formula	case	functional	remark	⁶⁷Zn quadrupole coupling constant (C_Q) [MHz]	electric-field-gradient (EFG) asymmetry η
a-InGaZnO$_{4}$ (low density, 5.24 g/cc)	Zn atom (bonded to 4 O; 2.03 Å from the defect) at an O vacancy (charge +2; the missing O was bonded to 1 Ga and 2 Zn; nearest metals Zn at 1.9 Å, Zn at 2.0 Å, Ga at 2.2 Å, Zn at 3.3 Å and Ga at 3.5 Å)	r²SCAN	such values missed their lab check; a learned potential made the glass	26.9	0.28